Task: estimate the r²SCAN result for an O atom (neighbours Ga at 1.87 Å (which has 4 O), Zn at 1.90 Å (3 O), Zn at 1.97 Å (4 O), Zn at 2.15 Å (4 O); 2.75 Å from the defect) at an O vacancy (charge +2; the missing O was bonded to 4 Zn; nearest metals Zn at 2.3 Å, Zn at 2.5 Å, Zn at 2.7 Å, Zn at 2.7 Å and Ga at 3.3 Å) in Ga-Zn-O in the amorphous phase (Ga:Zn at. ratio 1:1) (remark: such values missed their lab check; a learned potential made the glass).
Answer: nuclear quadrupole coupling constant C_Q of ¹⁷O 1.31 MHz and asymmetry parameter η of the electric field gradient tensor 0.04

Task: estimate the r²SCAN result for an O atom (bonded to 3 In and 1 Ga at 1.89 to 2.39 Å) in amorphous oxide with a metal composition of In:Ga:Zn = 1:1:2 (defect-free, quenched sample 7) (remark: such values missed their lab check; a learned potential made the glass).
Answer: nuclear quadrupole coupling constant C_Q of ¹⁷O 2.12 MHz and asymmetry parameter η of the electric field gradient tensor 0.43

Q: What does LAK on r2SCAN geometries give for an O atom (bonded to 3 Ga; 3.29 Å from the defect) at interstitial H (charge +1; as a hydroxyl; nearest metals Zn at 2.4 Å, Zn at 2.4 Å, Zn at 2.4 Å, Ga at 2.6 Å and Zn at 2.8 Å) in Ga-Zn-O in the amorphous phase (Ga:Zn at. ratio 1:2) (remark: such values missed their lab check; a learned potential made the glass; includes a lasting rearrangement of the glass)?
A: The nuclear quadrupole coupling constant C_Q of ¹⁷O is 5.58 MHz.

Q: What does HSE06 on r2SCAN geometries give for an O atom (bonded to 2 Ga and 1 Zn; 3.50 Å from the defect) at interstitial H (charge -1; as a hydroxyl; nearest metals Ga at 2.3 Å, Ga at 2.5 Å, Ga at 2.6 Å, Zn at 2.6 Å and In at 2.6 Å) in amorphous oxide with a metal composition of In:Ga:Zn = 2:1:2 (remark: such values missed their lab check; a learned potential made the glass; metals trap two of the electrons, and in HSE06 such forms are almost never as stable as charge +1; includes a lasting rearrangement of the glass)?
A: The nuclear quadrupole coupling constant C_Q of ¹⁷O is 4.51 MHz.

Q: What does LAK on r2SCAN geometries give for an O atom (bonded to 2 In and 2 Zn; 2.97 Å from the defect) at an O vacancy with one H 2.6 Å away (charge +1; as H on metal; the missing O was bonded to 1 In and 3 Zn; the metals nearest to the vacant site are Zn at 2.4 Å, Zn at 2.6 Å, Zn at 2.7 Å, In at 2.9 Å and Zn at 3.1 Å) in amorphous In-Zn oxide (In:Zn = 1:5) (remark: such values missed their lab check; a learned potential made the glass; includes a lasting rearrangement of the glass)?
A: The nuclear quadrupole coupling constant C_Q of ¹⁷O is -1.45 MHz.

Task: estimate the LAK on r2SCAN geometries result for an O atom (bonded to 2 Ga and 1 Zn; to 3 Ga without the defect; 2.54 Å from the defect) at interstitial H (charge +1; as a hydroxyl; nearest metals Ga at 2.4 Å, Zn at 2.5 Å, Zn at 2.6 Å, Ga at 2.7 Å and Ga at 3.0 Å) in Ga-Zn-O in the amorphous phase (Ga:Zn at. ratio 2:1) (remark: such values missed their lab check; a learned potential made the glass; includes a lasting rearrangement of the glass).
Answer: nuclear quadrupole coupling constant C_Q of ¹⁷O 4.84 MHz

Task: estimate the r²SCAN result for an O atom (bonded to 2 Ga and 1 Zn at 1.83 to 1.95 Å) in amorphous oxide with a metal composition of In:Ga:Zn = 1:3:6 (defect-free, quenched sample 5) (remark: such values missed their lab check; a learned potential made the glass).
Answer: nuclear quadrupole coupling constant C_Q of ¹⁷O 5.12 MHz and asymmetry parameter η of the electric field gradient tensor 0.85

Q: What does r²SCAN give for an O atom (bonded to 2 In and 2 Zn at 1.95 to 2.16 Å) in amorphous oxide with a metal composition of In:Ga:Zn = 2:1:3 (defect-free, quenched sample 4) (remark: such values missed their lab check; a learned potential made the glass)?
A: The nuclear quadrupole coupling constant C_Q of ¹⁷O is -2.04 MHz and the asymmetry parameter η of the electric field gradient tensor is 0.83.

Task: estimate the r²SCAN result for an O atom (bonded to 2 In and 1 Ga at 1.86 to 2.23 Å) in In-Ga-O in the amorphous phase (In:Ga at. ratio 2:1) (defect-free, quenched sample 6) (remark: such values missed their lab check; a learned potential made the glass).
Answer: nuclear quadrupole coupling constant C_Q of ¹⁷O 5.53 MHz and asymmetry parameter η of the electric field gradient tensor 0.20

Task: estimate the HSE06 on r2SCAN geometries result for an O atom (bonded to 2 In and 2 Zn at 2.05 to 2.16 Å) in amorphous In-Ga-Zn oxide (In:Ga:Zn = 1:1:4) (defect-free, quenched sample 5) (remark: such values missed their lab check; a learned potential made the glass).
Answer: nuclear quadrupole coupling constant C_Q of ¹⁷O 2.92 MHz

Task: estimate the LAK on r2SCAN geometries result for an O atom (bonded to 3 Ga; 2.50 Å from the defect) at an O vacancy (charge +2; the missing O was bonded to 3 Ga; nearest metals Ga at 1.8 Å, Ga at 2.0 Å, Ga at 2.4 Å, Ga at 3.2 Å and Ga at 3.2 Å) in amorphous Ga-Zn oxide (Ga:Zn = 5:1) (remark: such values missed their lab check; a learned potential made the glass).
Answer: nuclear quadrupole coupling constant C_Q of ¹⁷O 6.24 MHz

Task: estimate the HSE06 on r2SCAN geometries result for an O atom (bonded to 1 In and 2 Ga at 1.83 to 2.07 Å) in In-Ga-O in the amorphous phase (In:Ga at. ratio 1:2) (defect-free, quenched sample 4) (remark: such values missed their lab check; a learned potential made the glass).
Answer: nuclear quadrupole coupling constant C_Q of ¹⁷O 5.60 MHz

Q: What does HSE06 on r2SCAN geometries give for an O atom (bonded to 3 Ga; 3.33 Å from the defect) at interstitial H (charge -1; as a hydroxyl; nearest metals Zn at 2.4 Å, Ga at 2.4 Å, Ga at 2.4 Å, Ga at 2.5 Å and Ga at 2.7 Å) in amorphous In-Ga-Zn oxide (In:Ga:Zn = 1:4:1) (remark: such values missed their lab check; a learned potential made the glass; metals trap two of the electrons, and in HSE06 such forms are almost never as stable as charge +1; includes a lasting rearrangement of the glass)?
A: The nuclear quadrupole coupling constant C_Q of ¹⁷O is 5.55 MHz.

Task: estimate the HSE06 on r2SCAN geometries result for an O atom (bonded to 2 In and 2 Zn; 3.49 Å from the defect) at an O vacancy (charge +2; the missing O was bonded to 2 In and 2 Zn; nearest metals Zn at 2.1 Å, In at 2.4 Å, Zn at 2.5 Å, In at 2.7 Å and In at 3.2 Å) in In-Zn-O in the amorphous phase (In:Zn at. ratio 2:1) (remark: such values missed their lab check; a learned potential made the glass).
Answer: nuclear quadrupole coupling constant C_Q of ¹⁷O 3.26 MHz

Q: What does LAK on r2SCAN geometries give for an O atom (bonded to 1 Ga and 3 Zn; 3.61 Å from the defect) at interstitial H (charge +1; as a hydroxyl; nearest metals Zn at 2.4 Å, Zn at 2.5 Å, Zn at 2.6 Å, Zn at 2.8 Å and Zn at 2.8 Å) in Ga-Zn-O in the amorphous phase (Ga:Zn at. ratio 1:5) (remark: such values missed their lab check; a learned potential made the glass)?
A: The nuclear quadrupole coupling constant C_Q of ¹⁷O is -1.85 MHz.

Q: What does r²SCAN give for an O atom (bonded to 1 In and 2 Ga; 3.36 Å from the defect) at interstitial H (charge -1; as a hydroxyl; nearest metals In at 2.6 Å, Ga at 2.6 Å, In at 2.7 Å, Ga at 2.8 Å and In at 2.8 Å) in amorphous In-Ga-Zn oxide (In:Ga:Zn = 2:3:1) (remark: such values missed their lab check; a learned potential made the glass; metals trap two of the electrons, and in HSE06 such forms are almost never as stable as charge +1; includes a lasting rearrangement of the glass)?
A: The nuclear quadrupole coupling constant C_Q of ¹⁷O is 5.21 MHz and the asymmetry parameter η of the electric field gradient tensor is 0.41.

Q: What does r²SCAN give for an O atom (bonded to 1 In and 2 Ga; 3.54 Å from the defect) at an O vacancy with one H 2.4 Å away (charge -1; as H on metal; the missing O was bonded to 1 In, 1 Ga and 2 Zn; the metals nearest to the vacant site are In at 1.7 Å, In at 1.9 Å, Ga at 2.5 Å, In at 2.5 Å and In at 3.4 Å) in amorphous oxide with a metal composition of In:Ga:Zn = 3:2:1 (remark: such values missed their lab check; a learned potential made the glass; it may ionize in a larger cell; metals trap two of the electrons, and in HSE06 such forms are almost never as stable as charge +1)?
A: The nuclear quadrupole coupling constant C_Q of ¹⁷O is 5.50 MHz and the asymmetry parameter η of the electric field gradient tensor is 0.40.

Q: What does HSE06 on r2SCAN geometries give for an O atom (bonded to 1 In, 1 Ga and 1 Zn; 2.36 Å from the defect) at an O vacancy (charge +2; the missing O was bonded to 2 In and 1 Ga; nearest metals Ga at 2.1 Å, In at 2.2 Å, In at 2.3 Å, In at 3.2 Å and Zn at 3.3 Å) in amorphous In-Ga-Zn oxide (In:Ga:Zn = 3:1:1) (remark: such values missed their lab check; a learned potential made the glass; includes a lasting rearrangement of the glass)?
A: The nuclear quadrupole coupling constant C_Q of ¹⁷O is 5.74 MHz.

Task: estimate the LAK on r2SCAN geometries result for an O atom (bonded to 2 In and 1 Ga; 3.41 Å from the defect) at interstitial H (charge +1; as a hydroxyl; nearest metals In at 2.5 Å, In at 2.6 Å, In at 2.6 Å, In at 2.8 Å and In at 3.1 Å) in amorphous In-Ga-Zn oxide (In:Ga:Zn = 10:1:1) (remark: such values missed their lab check; a learned potential made the glass; includes a lasting rearrangement of the glass).
Answer: nuclear quadrupole coupling constant C_Q of ¹⁷O 4.72 MHz

Q: What does LAK on r2SCAN geometries give for an O atom (bonded to 2 In, 1 Ga and 1 Zn; 3.90 Å from the defect) at an O vacancy with one H 2.1 Å away (charge -1; as H on metal; the missing O was bonded to 2 In, 1 Ga and 1 Zn; the metals nearest to the vacant site are In at 1.3 Å, In at 2.1 Å, Ga at 2.3 Å, Zn at 2.7 Å and Ga at 3.4 Å) in InGaZnO$_{4}$ (amorphous, quench rate = 3 K/ps) (remark: such values missed their lab check; a learned potential made the glass; metals trap two of the electrons, and in HSE06 such forms are almost never as stable as charge +1)?
A: The nuclear quadrupole coupling constant C_Q of ¹⁷O is -3.17 MHz.

Task: estimate the LAK on r2SCAN geometries result for an O atom (bonded to 1 In and 2 Ga; 3.02 Å from the defect) at interstitial H (charge -1; as a hydroxyl; nearest metals Ga at 2.4 Å, Zn at 2.6 Å, In at 3.0 Å, Ga at 3.1 Å and Ga at 3.5 Å) in amorphous oxide with a metal composition of In:Ga:Zn = 1:2:1 (remark: such values missed their lab check; a learned potential made the glass; it may ionize in a larger cell; metals trap two of the electrons, and in HSE06 such forms are almost never as stable as charge +1).
Answer: nuclear quadrupole coupling constant C_Q of ¹⁷O 3.97 MHz

Task: estimate the r²SCAN result for an O atom (bonded to 4 In at 2.19 to 2.36 Å) in In-Ga-O in the amorphous phase (In:Ga at. ratio 3:1) (defect-free, quenched sample 6) (remark: such values missed their lab check; a learned potential made the glass).
Answer: nuclear quadrupole coupling constant C_Q of ¹⁷O -2.72 MHz and asymmetry parameter η of the electric field gradient tensor 0.22

Q: What does LAK on r2SCAN geometries give for an O atom (bonded to 2 In and 1 Ga; 3.31 Å from the defect) at an O vacancy with one H 3.7 Å away (charge -1; as H on metal; the missing O was bonded to 4 In; the metals nearest to the vacant site are Ga at 1.7 Å, In at 1.7 Å, In at 1.8 Å, In at 3.2 Å and Zn at 3.6 Å) in amorphous oxide with a metal composition of In:Ga:Zn = 4:1:1 (remark: such values missed their lab check; a learned potential made the glass; it may ionize in a larger cell; metals trap two of the electrons, and in HSE06 such forms are almost never as stable as charge +1)?
A: The nuclear quadrupole coupling constant C_Q of ¹⁷O is 3.81 MHz.

Q: What does HSE06 on r2SCAN geometries give for an O atom (bonded to 2 In and 2 Zn; 3.28 Å from the defect) at an O vacancy (charge 0; the missing O was bonded to 1 In, 1 Ga and 1 Zn; nearest metals Ga at 1.4 Å, Zn at 1.6 Å, In at 2.1 Å, Zn at 3.3 Å and Zn at 3.4 Å) in amorphous oxide with a metal composition of In:Ga:Zn = 5:1:3 (remark: such values missed their lab check; a learned potential made the glass)?
A: The nuclear quadrupole coupling constant C_Q of ¹⁷O is -1.28 MHz.

Q: What does LAK on r2SCAN geometries give for an O atom (bonded to 3 Ga; 3.33 Å from the defect) at interstitial H (charge -1; as a hydroxyl; nearest metals Ga at 2.4 Å, Ga at 2.5 Å, Ga at 2.6 Å, Ga at 2.6 Å and Ga at 2.9 Å) in Ga$_{2}$O$_{3}$ in the amorphous state (remark: such values missed their lab check; a learned potential made the glass; metals trap two of the electrons; includes a lasting rearrangement of the glass)?
A: The nuclear quadrupole coupling constant C_Q of ¹⁷O is 6.43 MHz.

Q: What does LAK on r2SCAN geometries give for an O atom (bonded to 1 In and 3 Zn; 3.24 Å from the defect) at interstitial H (charge -1; as a hydroxyl; nearest metals Zn at 2.2 Å, Zn at 2.4 Å, Zn at 2.5 Å, Zn at 2.5 Å and Zn at 2.6 Å) in In-Zn-O in the amorphous phase (In:Zn at. ratio 1:3) (remark: such values missed their lab check; a learned potential made the glass; it may ionize in a larger cell; metals trap two of the electrons, and in HSE06 such forms are almost never as stable as charge +1)?
A: The nuclear quadrupole coupling constant C_Q of ¹⁷O is 3.05 MHz.

Q: What does HSE06 on r2SCAN geometries give for an O atom (bonded to 1 In and 3 Ga; 2.91 Å from the defect) at interstitial H (charge -1; as a hydroxyl; nearest metals Ga at 2.3 Å, In at 2.6 Å, In at 2.7 Å, Ga at 2.7 Å and Ga at 2.7 Å) in In-Ga-O in the amorphous phase (In:Ga at. ratio 1:1) (remark: such values missed their lab check; a learned potential made the glass; metals trap two of the electrons, and in HSE06 such forms are almost never as stable as charge +1; includes a lasting rearrangement of the glass)?
A: The nuclear quadrupole coupling constant C_Q of ¹⁷O is 2.61 MHz.

Task: estimate the HSE06 on r2SCAN geometries result for an O atom (bonded to 2 In and 2 Zn; 3.62 Å from the defect) at two interstitial H from a split H2 (charge 0; as one H on metal and a hydroxyl; the metals nearest to either H are Zn at 1.7 Å, Zn at 1.8 Å, In at 2.7 Å, Zn at 2.7 Å and Zn at 2.7 Å) in amorphous In-Ga-Zn oxide (In:Ga:Zn = 5:1:6) (remark: such values missed their lab check; a learned potential made the glass).
Answer: nuclear quadrupole coupling constant C_Q of ¹⁷O -2.01 MHz

Task: estimate the HSE06 on r2SCAN geometries result for an O atom (bonded to 4 Zn at 1.83 to 2.13 Å) in In-Zn-O in the amorphous phase (In:Zn at. ratio 1:2) (defect-free, quenched sample 6) (remark: such values missed their lab check; a learned potential made the glass).
Answer: nuclear quadrupole coupling constant C_Q of ¹⁷O 2.34 MHz

Task: estimate the r²SCAN result for an O atom (bonded to 3 Ga at 1.81 to 1.98 Å) in amorphous In-Ga oxide (In:Ga = 1:5) (defect-free, quenched sample 7) (remark: such values missed their lab check; a learned potential made the glass).
Answer: nuclear quadrupole coupling constant C_Q of ¹⁷O 5.92 MHz and asymmetry parameter η of the electric field gradient tensor 0.21

Task: estimate the HSE06 on r2SCAN geometries result for an O atom (bonded to 3 In; 2.98 Å from the defect) at an O vacancy holding one H (charge +1; as H on metal; the missing O was bonded to 2 In and 2 Zn; nearest metals Zn at 1.9 Å, In at 2.2 Å, In at 2.3 Å, Zn at 2.7 Å and In at 3.8 Å) in amorphous In-Zn oxide (In:Zn = 5:1) (remark: such values missed their lab check; a learned potential made the glass).
Answer: nuclear quadrupole coupling constant C_Q of ¹⁷O 5.40 MHz

Q: What does r²SCAN give for an O atom (bonded to 2 In and 1 Zn; 3.69 Å from the defect) at an O vacancy holding one H (charge -1; as H on metal; the missing O was bonded to 3 In; nearest metals In at 2.1 Å, In at 2.2 Å, In at 2.3 Å, Zn at 3.1 Å and Zn at 3.2 Å) in In-Zn-O in the amorphous phase (In:Zn at. ratio 1:1) (remark: such values missed their lab check; a learned potential made the glass; it may ionize in a larger cell; metals trap two of the electrons, and in HSE06 such forms are almost never as stable as charge +1)?
A: The nuclear quadrupole coupling constant C_Q of ¹⁷O is 4.94 MHz and the asymmetry parameter η of the electric field gradient tensor is 0.15.